{"formula": "the gas-phase reaction GeMe3(OH) → GeMe3 + OH", "xc": "PBE0-D3(BJ)", "remark": "not checked against measurements", "BDE_298 [kJ mol⁻¹]": 430.4, "ΔS of reaction at T = 298 K and p = 1 bar [J/(mol K)]": 146}
{"formula": "α-cristobalite SiO2(101) with 4.9 single silanols per nm²", "case": "etch step (*O)SiF3 + CH2F2(g) → *OCH2F + SiF4(g) (CH2F2 breaking the last Si-O back bond; once the site has reacted with 2 HF), 1.63 nm² cell", "xc": "HSE06-D3(BJ)//r2SCAN+rVV10 with a ωB97M-V cluster correction", "remark": "r2SCAN+rVV10 missed its lab check on barriers", "activation barrier relative to the adsorbed reactants [eV]": 2.54, "saddle-point energy relative to the separated-reactant asymptote [eV]": 2.21, "reverse activation barrier with respect to the adsorbed final state [eV]": 2.62}
{"formula": "Al", "sg": "Fm-3m, cubic", "case": "Mg-O pair (Mg on Al's site and interstitial O), 108-site supercell", "xc": "PBEsol on rescaled r2SCAN geometries", "remark": "not checked against measurements; takes r2SCAN's k-mesh correction, which is too large for this functional", "Eb of the most stable configuration found (Eb > 0 for attraction) [eV]": 0.195}
{"formula": "aqueous conversion of [Mn(OH)2(H2O)4]⁺ (octahedral, quintet) to [Mn(OH)2(H2O)3]⁺ (square pyramidal, quintet)", "case": "balanced by liquid water", "xc": "LC-ωPBE-D3(BJ)/SMD//B3LYP-D4 with no outer waters", "remark": "not checked against measurements", "ΔG° at 25 °C [kJ mol⁻¹]": -0.7}
{"formula": "m-ZrO2(-111) fluorinated to 18.0 F per nm²", "case": "reaction ZrBr3* + F* + HBr(g) → ZrBr4* + HF(g) at a top Zr atom (originally bonded to already come out onto the surface, 6.4 Å from its site, and has 6 F), in a rebuilt form of the surface, 1.33 nm² cell", "xc": "rev-vdW-DF2//r2SCAN+rVV10", "remark": "not checked against measurements; a state may be metastable; includes a rearrangement of the surface; the surface has many rebuilt forms, and lower ones may exist; the surface is metastable, as it has a lower form", "reaction energy for uptake of the ligand [eV]": 0.42}
{"formula": "pristine Ru(0001) vs. AlN(0001) (top Al layer capped with 75% NH2 and 25% NH3)", "case": "initial uptake of tricarbonyl(trimethylenemethane)ruthenium after the inhibitor butylphosphonic acid (100 Pa; a full layer wherever it stays), precursor at 10 Pa", "xc": "transition-state theory on r2SCAN+rVV10 (no better than guessing on published processes)", "remark": "this method missed its lab check on sticking probabilities; first steps on ideal surfaces, not a film's selectivity; this approach missed its lab check on selectivity; uptake on AlN may be too low; uptake on Ru(0001) is rough", "log10 of the uptake rate ratio of Ru(0001) to AlN at 150 °C": -54.7, "log10 of the uptake rate ratio of Ru(0001) to AlN at 250 °C": -44.5}
{"formula": "the gas-phase dissociative electron attachment e⁻ + n-C6H14 → nPr⁻ + nPr", "case": "parent molecule: hexane", "xc": "CCSD(T)//ωB97X-D3(BJ)", "remark": "not checked against measurements", "thermochemical reaction threshold ΔE(0 K) [eV]": 3.77}
{"formula": "substitutional Ru at a lattice site 2.2 Å below the stepped Ir(211) surface", "xc": "BEEF-vdW on rescaled rev-vdW-DF2 geometries", "remark": "the same calculation in rev-vdW-DF2 missed its lab check on pure metals", "ΔE_sub (Ru from Ru(s), Ir to Ir(s)) [eV]": -0.20, "E_segr from a like site at 4.6 Å depth to this site (negative if exothermic) [eV]": -0.04}
{"formula": "the gas-phase dissociation GaMe2(PH3) → GaMe2 + PH3", "xc": "ωB97M-V//ωB97X-D3(BJ)", "remark": "not checked against measurements", "energy required to break the bond at T = 0 K [eV]": 0.21}
{"formula": "perovskite SrHfO3 with 2 Al substituting for Hf and 1 O vacancy per 8 formula units", "case": "lowest arrangement found, stress-free, space group Amm2", "xc": "PBEsol", "remark": "not checked against measurements", "lowest zone-centre optical mode frequency (39-atom cell, LO–TO splitting neglected) [cm-1]": 49, "frequency of the highest zone-center optical mode (39 atoms per cell, no LO/TO splitting) [cm-1]": 836}
{"formula": "baddeleyite-type HfO2", "case": "defect pair of the O vacancy and Sn at the Hf position, charge -1, spin 1/2, on the O site with 3 Hf at a mean 2.08 Å, about C1 symmetry, nucleus: Hf with 6 O at 2.03 to 2.19 Å, 3.4 Å from the atom with the most spin", "xc": "PBEsol on HSE06 geometries", "remark": "the isotropic part lacks core polarization", "¹⁷⁷Hf Fermi contact hyperfine interaction [MHz]": 87.6, "axial hyperfine constant b of hafnium-177 with A∥ = a + 2b [MHz]": 6.02}
{"formula": "4H-CSi", "case": "Ru interstitial defect", "xc": "G0W0 from r2SCAN + r2SCAN relaxation energies", "remark": "a lower state may be missing; less sure for a partly filled d or f shell; the host's gap may be too narrow; not converged with the cell's size; not checked against measurements", "charge-state transition level (1−/2−) referenced to the VBM [eV]": 2.64}